According to DFT-PBE, CeTi2Sn2Sb (P4mm) (on the lattice of CeTi2Ge2Sb) has an average distance from each atom to its closest neighbor of 2.843 angstrom and an average distance from the Sn site to its first coordination shell of 2.847 angstrom.
According to DFT-PBE, the scandium bismuth aluminum oxide Sc2BiAlO6 (R3, #146) (+6.75% shear, axes [11-20] and [0001]) has an average distance from each atom to its closest neighbor of 2.011 angstrom, a shortest Sc–neighbor distance in the first coordination shell of 2.037 angstrom and a maximum first-shell Sc–neighbour separation r_max of 2.345 angstrom.
According to DFT (LDA), ordered Mg0.5Zn0.5O (P-4m2, #115) (+3.6% shear, axes [100] and [001]) has an average distance from each atom to its closest neighbor of 1.947 angstrom, a shortest O–neighbor distance in the first coordination shell of 1.942 angstrom and a maximum first-shell O–neighbour separation r_max of 1.960 angstrom.
At the DFT-PBE level, intermetallic In10GaSn (C2, #5) ((001)-plane biaxial strain: +2.4%, cell clamped out of plane) shows an average distance from each atom to its closest neighbor of 3.370 angstrom, a shortest Ga–neighbor distance in the first coordination shell of 3.345 angstrom and a maximum first-shell Ga–neighbour separation r_max of 3.473 angstrom.